Q: What does ωB97M-V//ωB97X-D3(BJ) give for gaseous CH2I2 (name: diiodomethane)?
A: The I 5p character of the added electron's orbital in the dissociated anion is 99 % and the excess-electron orbital RMS radius, dissociated anion is 1.6 angstrom.